We ran DFT (PBEsol) on F at the Σ27 (115)[1-10] symmetric tilt grain boundary in fcc Cu (one solute atom per 1.00 nm²) (remark: only its sign in r2SCAN was checked against measurements) and found that its Rice-Wang change in cleavage work per impurity atom (negative when embrittling), impurity at its minimum-energy site on either cleaved surface is -2.56 eV. When P on the Mo site at the tetragonal MoSi₂(110)/Si-terminated 3C-SiC(111) coincidence interface (area per solute 0.71 nm², supercell with 4:9 surface cells, rotation angle 0.1°, in-plane strains in SiC of -2% and -2.3%) is calculated with r2SCAN meta-GGA (remark: this method missed its lab check; an idealized interface, with no sites tried inside the SiC; includes a transfer of charge that parted faces wouldn't have), the Rice-Wang change in work of separation per solute atom, solute on the SiC fracture surface (negative if embrittling) is -3.02 eV and the segregation-induced change in W_sep per unit area (solute staying on the SiC fracture surface) is -0.68 J m⁻². When substitutional Zn on Ti sites at the (131) twin boundary of C54-TiSi₂ (one solute atom per 0.73 nm², Miller indices for the setting with short a, intermediate b and long c) is calculated with r2SCAN meta-GGA (remark: not checked against measurements), the change in Griffith work of interfacial separation per solute atom (Rice-Wang, negative if embrittling), solute kept at the site where cleavage finds it is -0.53 eV, the Δ(2γ_int), solute left at its as-cleaved site is -0.12 J m⁻² and the E_seg^FS (substitutional in bulk TiSi₂ → as-cleaved surface site, negative = bound) is -1.20 eV. We ran DFT (PBEsol) on Ni substituting for Si at the coincidence interface of tetragonal WSi2(110) with Ti-terminated TiN(111) (one solute atom per 0.71 nm², matched at 4:9 surface cells, rotated by 0.2°, TiN strained by 1.2% and 0.4%) (remark: the same calculation in r2SCAN missed its lab check; an idealized interface, with no sites tried inside the TiN; the conductor would break within itself first) and found that its Rice-Wang change in work of separation per solute atom, solute on the TiN fracture surface (negative if embrittling) is 1.20 eV. When Al-site Ta at the [11̄0] symmetric tilt Σ3 (112) grain boundary in CsCl-type IrAl (one solute per 0.88 nm² of boundary area) is calculated with DFT (PBEsol) (remark: not checked against measurements), the change in Griffith work of interfacial separation per solute atom (Rice-Wang, negative if embrittling), solute kept at the site where cleavage finds it is 0.32 eV. When hafnium at the (112̄1)[11̄00] symmetric tilt grain boundary in hcp ruthenium (one solute per 0.84 nm² of boundary area) is calculated with DFT (PBEsol) (remark: only its sign in r2SCAN was checked against measurements), the Rice-Wang change in cleavage work per impurity atom (negative when embrittling), impurity at its minimum-energy site on either cleaved surface is -1.16 eV. We ran RPBE+D4 on O solute at the Mo(110)∥BLG coincidence-lattice interface (1 solute per 1.12 nm², 16:22 surface-cell coincidence, twist 6.2°, graphene strain -0.1% and -2.6%) (remark: the same calculation in r2SCAN missed its lab check; an idealized interface, with no sites tried inside the graphene; its dispersion energy is unsure; its electronic state is unsure) and found that its Rice-Wang work-of-separation change ΔW_sep per segregated atom ending up on the exposed graphene (positive if strengthening) is 4.23 eV.